Simulation summary

| Compound | System | Theory | Remark | Shortest H···I hydrogen-bond distance (surface O-H donor) [angstrom] | Largest I-C bond length change, adsorbed minus free molecule [angstrom] | Largest C-C bond length change upon adsorption [angstrom] | Largest C-H bond length change, adsorbed minus free molecule [angstrom] |
|---|---|---|---|---|---|---|---|
| EtI adsorbed on amorphous SiO2 with 4.1 OH per nm² | intact molecule, surface coverage 0.69 nm^-2 | r2SCAN+rVV10 | one small patch, and a learned potential made the glass; the surface is metastable, as it has a lower form | 2.70 | 0.025 | -0.004 | 0.002 |